Computed values

PBEsol+D3(BJ) predicts that K2SiP2 (space group Ibam, No. 72) has a formation energy of -0.5 eV/atom. r2SCAN meta-GGA predicts that Nb3MoRu2 (space group P4/mmm) has a formation energy of -0.3 eV/atom. DFT (PBEsol) gives Ba4Cu4Co2O4Se3S (space group Amm2) a formation energy of -1.3 eV/atom. HSE06 hybrid DFT predicts that InCsF3 (space group R-3, No. 148) has a formation energy of -2.6 eV/atom.